zinc on the aluminum site near the interface of a-Al₂O₃ on a-In₃GaZn₂O₈ (z = 0.3 Å into a-Al₂O₃ (z = 0 at interface 1), bonding neighbors: 4 O) was studied in r2SCAN (remark: one site in one model; shallow levels aren't counted), where its stable charge with the Fermi level at the VBM of amorphous In3GaZn2O8 equals 0.00 e and its stable charge with the Fermi level at the CBM of amorphous In3GaZn2O8 equals -1 e.

Within r2SCAN, near-interfacial N_i defect in an a-HfO₂/a-In₃GaZn₂O₈ stack (0.6 Å into the amorphous In3GaZn2O8 from interface 2, bonded to 2 O at charge +3, bonded to 2 Hf + 1 In + 1 O at charge -1) (remark: one site in one model; shallow levels aren't counted; includes a wider rearrangement of the stack; a more oxidized form may be more stable) is found to have a stable charge with the Fermi level at the VBM of amorphous In3GaZn2O8 of 3 e and a stable charge with the Fermi level at the CBM of amorphous In3GaZn2O8 of 0.00 e.